Calculated properties

r²SCAN gives a Pb substitutional on Sb (PbSb) in PdSbF$_{6}$ (space group Fm$\bar{3}$m) (1 in 4) (remark: doubtful) a ΔE$_{sub}$ of -0.20 eV.
WC gives a Cd substitutional on Si (CdSi) (site 2 of 4) in silicon(IV) oxide (space group P1) (1 in 8) (remark: doubtful: it includes the strain energy of another functional's geometry) a ΔE$_{sub}$ of 9.95 eV.
HSE06 predicts that a Se substitutional on S (SeS) (site 2 of 2) in Sc$_{4}$CS$_{3}$ (space group I4/mmm) (1 in 12) has a ΔE$_{sub}$ of 0.88 eV.
PET-OMat-S (machine-learned potential) predicts that a Zn substitutional on Cd (ZnCd) in K$_{2}$CaCdSb$_{2}$ (space group P$\bar{4}$m2) (1 in 4) has a ΔE$_{sub}$ of 0.35 eV.
vdW-DF-cx gives In substituting for V in VRh3 (space group Pm-3m) (1 in 8) (remark: doubtful: it includes the strain energy of another functional's geometry) a ΔE$_{sub}$ of 0.93 eV.
r²SCAN gives an Ag substitutional on Mg (AgMg) in Mg$_{2}$PdBi (space group P4/mmm) (1 in 16) a ΔE$_{sub}$ of 0.68 eV.
r²SCAN predicts that a Sc substitutional on Y (ScY) in La$_{5}$Y$_{3}$Sb$_{8}$ (space group R$\bar{3}$m) (1 in 6) has a ΔE$_{sub}$ of 0.84 eV.
r²SCAN predicts that Co substituting for Ni in Y2NiAl4Si2 (space group C2/m) (1 in 4) has a ΔE$_{sub}$ of 0.02 eV.